Compound & Space group & System & lab value & Functional & Remark & Result \\
\hline
(0001) CuAl$_2$ surface & P-3m1, No. 164 & 12.4 Å thin film & - & GGA-PBEsol & doubtful: it includes the strain energy of another functional's geometry & surface energy 1.3 J/m2 \\
Ge$_2$MoCrTe$_6$ & R3, No. 146 & - & - & PBE+D3(BJ) & - & volume 26 Å³/atom \\
Ga$_2$InScO$_6$ & P-3m1, No. 164 & - & - & SevenNet-l3i5 (machine-learned potential) & - & bulk modulus 172 GPa \\
(0001) 2H-Ag surface & - & 11.8 Å thin film & Ag (Fm-3m): mean surface energy 1.1 J/m² & r2SCAN+D3(BJ) & doubtful: it includes the strain energy of another functional's geometry & surface energy 1.2 J/m2 \\
ScSbSeTe$_2$ & - & freestanding sheet & - & HSE & - & ionization energy 5.7 eV \\
orthorhombic SnCd$_2$O$_4$ & - & - & - & PBE+D3 & - & calculated widest gap near the Fermi level 0.549 eV; calculated gap between filled and empty levels 0.549 eV \\
calcite-type manganese carbonate & - & - & ordered moment 5 μB (calcite, for Mn) & PBE+U & - & largest spin moment on one atom 4.680 μB \\
cooperite (PtS) & - & S$_\text{Pt}^{×}$, biaxially strained by -1% in the (001) plane, cell of 32 atoms & - & GGA-PBEsol & - & mean outward shift of the defect site's first shell of neighbours 0.033 Å; largest shift of a host atom 0.052 Å \\
hexagonal La$_2$O$_3$ & - & Sr$_\text{La}$, 16.7% Sr doping & - & GGA-PBEsol & doubtful & net spin moment of the cell 1 μB \\
ordered W$_{0.5}$Mo$_{0.5}$S$_2$ & P-6m2, No. 187 & - & - & GFN1-xTB (tight binding) & doubtful: it relaxed to a cell whose proportions differ from the given one's by over 8% & volume 17 Å³/atom \\
orthorhombic perovskite NbRbO$_3$ & - & V$_\text{Rb}^{×}$, 30-atom supercell, referenced to the pure elements & - & r²SCAN & - & formation energy 4.9 eV \\
(010) NiPtSi$_2$ surface & Pmc2$_1$, No. 26 & 5.9 Å thin film & - & DFT-LDA & - & surface energy 2.6 J/m2 \\